DFT-PBEsol run on KBaBi in F-43m (remark: without LO-TO splitting) finished: highest zone-center phonon = 110 cm⁻¹
MACE-MPA-0 (machine-learned potential) run on Ti2NiAl3 in R-3m, rhombohedral (remark: without LO-TO splitting) finished: highest zone-center phonon = 446 cm⁻¹
PET-OMAD-S (machine-learned potential) run on Rh10HfGe5 in Pm, monoclinic (remark: without LO-TO splitting) finished: highest zone-center phonon = 267 cm⁻¹
DFT-PBEsol run on Li6MoO6 in R-3, rhombohedral (remark: without LO-TO splitting) finished: highest zone-center phonon = 743 cm⁻¹
PET-MAD-S 1.6 (machine-learned potential) run on CsAsF4 (cesium tetrafluoroarsenate(III)) in C2, monoclinic (remark: without LO-TO splitting) finished: highest zone-center phonon = 621 cm⁻¹
PET-OMat-S (machine-learned potential) run on CsTiSe2 in C2/c (remark: without LO-TO splitting) finished: highest zone-center phonon = 343 cm⁻¹
PET-OMAD-S+D3(BJ) (machine-learned potential) run on gray arsenic (remark: doubtful: it relaxed to a cell whose proportions differ from the given one's by over 8%; without LO-TO splitting) finished: highest zone-center phonon = 227 cm⁻¹; vs experimental value: highest zone-centre phonon = 257 cm⁻¹ (A1g mode, crystalline arsenic, Raman)
PET-OMat-S (machine-learned potential) run on SrCaAu2Sn2 in P-3m1, trigonal (remark: without LO-TO splitting) finished: highest zone-center phonon = 193 cm⁻¹